First-principles data

Compound  Symmetry  System  Theory  Result  experiment
Cu₃₁Si₄Cl  Pmm2, #25  spin-unpolarized  r2SCAN  density ρ 8.28 g/cc; E_coh 3.88 eV/atom; D(EF) 0.293 per eV per atom  -
pseudowollastonite-type SrGeO₃  C2/c, #15  interstitial Cu (Cuᵢ)  r2SCAN, against HSE06's band edges  donor ionization energy ΔED from the conduction band edge 0.88 eV; ionisation energy of the defect's deepest level with respect to the closer band edge 1.73 eV; acceptor level above the VBM 4.40 eV  -
NdBO₃  Pnma, #62  -  r2SCAN  electronic dielectric permittivity εel (r2SCAN meta-GGA) 3.56  -
ZnBeGe₂As₄  I4̄2m, #121  start: HSE06  G0W0@HSE06  min. Eg^dir (G0W0, HSE06 start) 0.98 eV; G0W0 offset of the lowest direct gap above the band gap (HSE06 starting point) 0.24 eV  -
HgTeO₃  P1̄, #2  -  r2SCAN  density ρ 7.86 g/cc; ΔE vs. competing phases 12 meV atom⁻¹; E_coh 3.08 eV/atom  HgTeO3 (phase not stated): density 7.66 g/cm³
Ni₅Fe₇  Cmmm, #65  interstitial C (Cᵢ)  r2SCAN  binding energy of an extra carbon atom to the host lattice -1.12 eV; ΔV on adding one C atom 4.7 Å3; change in total magnetic moment of the cell on adding one C atom -2.21 μ_B  -
AlCdSbS  R3m, #160  -  r2SCAN+rVV10  shear elastic modulus 24 GPa; modulus of elasticity in tension 64 GPa  -
Ti2CBi  P63/mmc  (0001) surface  r2SCAN  work function Φ 4.90 eV  -
TaXe₁₅N₁₆H₁₆O₄₈F₃₂  Cm, #8  -  HSE06  calculated SOC-corrected band gap 2.66 eV  -
cochromite (Cr₂CoO₄)  -  -  r2SCAN+U  shear elastic modulus 83 GPa; modulus of elasticity in tension 217 GPa  -
PbZr₄C₂  Cmcm, #63  -  r2SCAN  crystal elongation from the Wulff construction 1.04; flatness of the equilibrium crystal shape 1.001; percentage of total facet area from the dominant form in the equilibrium morphology 48 %; weighted surface energy of the Wulff shape 1.58 J/m2; 5 nm particle formation energy -0.467 eV/atom; equilibrium morphology sphericity 0.90  -
Fe₇Sc₃B₂  R3̄m, #166  -  r2SCAN  density ρ 5.96 g/cc; ΔE vs. competing phases 49 meV atom⁻¹; E_coh 5.02 eV/atom; D(EF) 0.37 per eV per atom  -
tetragonal GaAgS₂  -  (102) surface plane  r2SCAN  γ_surf 0.50 J/m2  -
Mg2TaN3  Cmc21  -  HSE06 with spin-orbit coupling where it matters, over all directions  electron effective mass 0.95 mₑ  -
YFe5Al7  Imm2  -  r2SCAN  mean formation energy of a set of vacancies 1.94 eV  -
CoZrSc₂  Cmcm, #63  -  r2SCAN  magnetic moment 0.00 μB/atom  -